DFT results

Ca2FeNbO6 [P21/c] by a test of r2SCAN's magnetic order (no splitting calculated) (remark: not an altermagnet) => mean AM spin splitting at the HSE06 level 0.000 eV
tetragonal CuBeO$_2$ [P4$_2$/mmc, tetragonal] by HSE06 => mean AM spin splitting at the HSE06 level 0.254 eV
Mn2HSBr [I4mm] by a test of r2SCAN+rVV10's magnetic order (no splitting calculated) (remark: not an altermagnet, but too close in energy to one to be ranked) => mean AM spin splitting at the HSE06 level 0.000 eV
tetragonal CaMnFeNbN$_4$ [P$\bar{4}$2$_1$m, tetragonal] by HSE06 => mean AM spin splitting at the HSE06 level 0.015 eV